First-principles data

- Bi7 Hf4 Sb1 (I-42m): r²SCAN average volume per atom 26.6 A^3/atom
- Ca1 Ir1 Ni1 (C2/m), neutral calcium vacancy (V_{Ca}), 36-atom supercell, referenced to the pure elements: r²SCAN defect formation enthalpy ΔHf 2.59 eV
- Fe1 Ga5 Ru4 (P4/mmm): r²SCAN (remark: doubtful; without LO-TO splitting) highest Γ-point phonon frequency 249 1/cm
- La1 Pt2 Si1 Zn1 (P4/nmm): rev-vdW-DF2 DOS within ~0.2 eV of EF 0.725 states/eV per atom
- Be1 Cs4 P2(11-20) surface (R-3m), d_slab = 14.9 Å: HLE17 conduction band minimum below the vacuum level 1.71 eV
- ZnAl2O4 spinel (Fd-3m), Pb substituting for Zn, 1 in 4: HSEsol calculated max. energy gap near EF 2.920 eV, calculated energy gap between occupied and unoccupied states 2.920 eV
- Cu2 Pd1 Pt8 (C2/m): PET-OMAD-S (machine-learned potential) formation energy -0.07 eV per atom
- Ag1 La1 Mg1 Y1 (P4mm): MS-PBEl (remark: doubtful: it includes the strain energy of another functional's geometry) formation energy -0.23 eV per atom
- Ga5 Sc1 Zn1 (P4/mmm), neutral boron in an interstitial position (B_{i}), 28-atom supercell, referenced to the pure elements: HSE06 (remark: doubtful: it includes the strain energy of another functional's geometry) defect formation enthalpy ΔHf 1.36 eV
- Pd1 Pt3 Se8, 2D sheet: r²SCAN conduction band minimum below the vacuum level 4.84 eV
- stannite Cu2ZnGeS4, tungsten-for-germanium substitution (W_{Ge}), 1 of 4 replaced: LDA (remark: doubtful: the moment doesn't fit the electron count, so bands are partly filled on this k-mesh) total spin moment per cell 0.809 Bohr magnetons, largest single-site spin moment (m_max) 0.549 Bohr magnetons
- ordered In0.5Al0.5S (C2): mBEEF calculated energy band gap 1.77 eV
- La6Sn2NO (Fm-3m), As substituting for N, 1 in 4: WC DOS within ~0.4 eV of EF 0.793 states/eV per atom
- Au1 C1 Nb2 (R-3m), cadmium-for-gold substitution (Cd_{Au}), 1 of 7 replaced: MS-PBEl (remark: doubtful: it includes the strain energy of another functional's geometry) substitution energy E_sub 0.43 eV
- Al2 O1 Zr3 (P4132): MACE-MPA-0 (machine-learned potential) formation energy -1.19 eV per atom
- Ag2 Pd1 Sn1 (P-6m2), indium-for-palladium substitution (In_{Pd}), 1 of 9 replaced: PBEsol (remark: doubtful) substitution energy E_sub -1.23 eV